Computed values

Crystal  Symmetry  Method  Result
Ra3Mn2O8  R-3m  r2SCAN+U  ⟨V_Bader⟩(Ra) 26.2 Å3; ⟨V_Bader⟩(Mn) 7.6 Å3; ⟨V_Bader⟩(O) 15.3 Å3
Mn2AtBr3  P-3m1  r2SCAN+U+rVV10  largest spin magnetic moment in an atom-centered sphere 4.58 μ_B
MgTiRhIn  P4mm  r2SCAN  electric field gradient (EFG) Vzz at magnesium nuclei 0.36 ×10²¹ V/m²; asymmetry parameter η of the Mg EFG tensor 0.00; magnitude of CQ(Mg) 1.73 MHz; frequency of the uppermost Mg NQR line 0.518 MHz; electric field gradient (EFG) Vzz at titanium nuclei 2.47 ×10²¹ V/m²; asymmetry parameter η of the Ti EFG tensor 0.00
Zn2NF  I-42d  r2SCAN shifted to the HSE06 gap  calculated offset of the absorption onset above the band gap 0.10 eV; photon energy at which the direct absorption coefficient reaches 10 μm⁻¹ 3.11 eV; direct absorption coefficient at 589 nm 0.00 per μm; η_max of an ideal 0.5 μm thick solar cell (direct transitions only) 12.7 %